DFT-r2SCAN run on Al4RhIr3 (Im-3m) (remark: doubtful) finished: density of states within about 0.2 eV of the Fermi energy = 0.229 states/eV per atom